Computed values

According to r²SCAN+U ΔSCF, scaled to measurement, NaBa4Ga2B8O18Br3 (P42nm) has an estimated energy of Ce³⁺'s lowest 4f-5d absorption of 3.69 eV.